At the DFT (PBEsol) level, alpha-alane (AlH3) (under 10 GPa) shows a volume change of -16.16 %. According to DFT (PBEsol), α-Ti (P63/mmc) (at 6 GPa) has a volume change of -4.522 %.